Simulation summary

Calculations on C$_{6}$H$_{8}$N$_{3}$O$_{9}$PPb in No. 2 with r2SCAN+rVV10 yield a hull distance of 441 meV per atom, a cohesive energy of 4.58 eV/atom, a density of 2.83 g/cc and an energy of formation including the spin-orbit interaction of -0.584 eV/atom.

With r²SCAN, we obtain for Mg$_{4}$Ag$_{3}$Ga$_{4}$ in No. 12 a closest Ga–Ga contact distance of 2.54 angstrom, a minimum Ag–Ga interatomic distance of 2.59 angstrom, a minimum Mg–Ga interatomic distance of 2.93 angstrom and a minimum Mg–Ag interatomic distance of 2.95 angstrom.

Calculations on BaPdTlPb in Cmc21 with r²SCAN yield a ΔE$_{f}$ of -0.57 eV/atom.

Calculations on Y2Au5Zn5 in Pmmm with r²SCAN yield an yttrium 4d occupation number per atom of 2.3, a DOS-weighted average of E − E$_{F}$ over occupied Y 4d states of -2.61 eV, a gold 5d occupation number per atom of 9.7, a DOS-weighted average of E − E$_{F}$ over occupied Au 5d states of -5.15 eV, a zinc 3d occupation number per atom of 10 and a DOS-weighted average of E − E$_{F}$ over occupied Zn 3d states of -7.67 eV.